Formula; Symmetry; System; Method; Remark; Result
HgPbSTe; Pmm2; -; r2SCAN; -; reciprocal of the direction-averaged inverse hole effective mass 0.802 m_0
HfAg2In; P2/m; -; r2SCAN; doubtful; volume per atom 20 A^3/atom
Li2SnBr6; R-3; at 4 GPa; HSE06+D3; -; "ρ_calc 4.904 g/cc; average nearest-neighbour interatomic distance 2.591 angstrom; mean bond length between the Li site and its 3 nearest neighbours 2.611 angstrom"
Ba4SSe3; R-3m; -; PBEsol; -; θD from elastic constants 221.9 K